Simulation summary

Within HSE, MnN (manganese mononitride) (I4/mmm, No. 139) (+2% biaxial (100) strain at constant perpendicular cell length) is found to have a computed band gap of 0.00 eV.
ordered Zr0.2Ti0.8Se2 (P-3m1, No. 164) was studied in r2SCAN+rVV10, where its unit-cell parameter a equals 3.595 angstrom, its lattice parameter c equals 30.44 angstrom, its ρ_calc equals 5.225 g/cm^3 and its mean NN distance equals 2.581 angstrom.